Computed values

1. zirconium silicide (Zr5Si3) (P-31m, No. 162): MS-B86bl electronic density of states near the Fermi level (within about 0.4 eV) 0.496 states/eV per atom